DFT results

r2SCAN predicts that orthorhombic magnesium orthogermanate (Mg<sub>2</sub>GeO<sub>4</sub>) in No. 74 has a hole mass in the heaviest direction of 12.58 mₑ, a holes' distance to the next band at their edge of 0.22 eV, an electrons' least distance to the next band, among the states near their edge of 1.59 eV and a holes' least distance to the next band, among the states near their edge of 0.06 eV.